Within r2SCAN, ordered Hf0.25Zr0.75Rh (P4/mmm, No. 123) is found to have a mean Bader basin volume (Hf) of 13.1 Å³, a mean Bader basin volume (Zr) of 13.6 Å³ and a mean Bader basin volume (Rh) of 21.6 Å³.
Within r2SCAN, Co2Ge (P4/nmm, No. 129) is found to have a mean Bader basin volume (Co) of 11.1 Å³ and a mean Bader basin volume (Ge) of 14.5 Å³.
Within r2SCAN, FrKHfO3 (Cmcm) is found to have a mean Bader basin volume (Fr) of 38.8 Å³, a mean Bader basin volume (K) of 18.5 Å³, a mean Bader basin volume (Hf) of 11.5 Å³ and a mean Bader basin volume (O) of 17.6 Å³.
Ca2Ir2Si2C (C2/m, No. 12) was studied in r2SCAN, where its mean Bader basin volume (Ca) equals 13.0 Å³, its mean Bader basin volume (Ir) equals 23.8 Å³, its mean Bader basin volume (Si) equals 17.2 Å³ and its mean Bader basin volume (C) equals 12.6 Å³.
Yb2HgO4 (C2/m, No. 12) was studied in r2SCAN, where its mean Bader basin volume (Yb) equals 12.2 Å³, its mean Bader basin volume (Hg) equals 21.4 Å³ and its mean Bader basin volume (O) equals 13.3 Å³.
Within r²SCAN+rVV10, C22H32CoN2O10 (P1, No. 1) is found to have a mean Bader basin volume (N) of 8.7 Å³, a mean Bader basin volume (H) of 5.2 Å³, a mean Bader basin volume (Co) of 9.6 Å³, a mean Bader basin volume (C) of 8.9 Å³ and a mean Bader basin volume (O) of 16.2 Å³.
Within r2SCAN, Zr2Cu2SnSiAs2 (P-4m2, No. 115) is found to have a mean Bader basin volume (Zr) of 14.5 Å³, a mean Bader basin volume (Cu) of 12.5 Å³, a mean Bader basin volume (Sn) of 21.9 Å³, a mean Bader basin volume (Si) of 19.8 Å³ and a mean Bader basin volume (As) of 21.2 Å³.
BaRhBN (P4/nmm, No. 129) was studied in r2SCAN, where its mean Bader basin volume (Ba) equals 23.6 Å³, its mean Bader basin volume (Rh) equals 17.7 Å³, its mean Bader basin volume (B) equals 5.7 Å³ and its mean Bader basin volume (N) equals 16.7 Å³.
Within r²SCAN+rVV10, Fr3LaBr6 (P42/m) is found to have a mean Bader basin volume (Fr) of 43.2 Å³, a mean Bader basin volume (La) of 21.4 Å³ and a mean Bader basin volume (Br) of 42.4 Å³.
Within r2SCAN, NiPd9Pt2 (P4/mmm, No. 123) is found to have a mean Bader basin volume (Ni) of 11.2 Å³, a mean Bader basin volume (Pd) of 14.6 Å³ and a mean Bader basin volume (Pt) of 16.9 Å³.
Within r2SCAN, Y2Ga (Pmmn, No. 59) is found to have a mean Bader basin volume (Y) of 19.9 Å³ and a mean Bader basin volume (Ga) of 36.9 Å³.
Within r2SCAN, Ti2S3 (R-3, No. 148) is found to have a mean Bader basin volume (Ti) of 9.3 Å³ and a mean Bader basin volume (S) of 23.3 Å³.
Within r2SCAN, Ti2Pt2InBi (I-42d, No. 122) is found to have a mean Bader basin volume (Ti) of 11.6 Å³, a mean Bader basin volume (Pt) of 27.0 Å³, a mean Bader basin volume (In) of 20.1 Å³ and a mean Bader basin volume (Bi) of 25.7 Å³.
Zr2RuRh (P4/mmm, No. 123) was studied in r2SCAN, where its mean Bader basin volume (Zr) equals 13.3 Å³, its mean Bader basin volume (Ru) equals 21.8 Å³ and its mean Bader basin volume (Rh) equals 21.5 Å³.
Lu3Ni5O12 (Ia-3d, No. 230) was studied in r²SCAN+U, where its mean Bader basin volume (Lu) equals 11.4 Å³, its mean Bader basin volume (Ni) equals 8.7 Å³ and its mean Bader basin volume (O) equals 11.9 Å³.
Within r²SCAN+rVV10, C28H28N2O4 (P-1, No. 2) is found to have a mean Bader basin volume (C) of 9.7 Å³, a mean Bader basin volume (H) of 6.3 Å³, a mean Bader basin volume (O) of 14.7 Å³ and a mean Bader basin volume (N) of 12.8 Å³.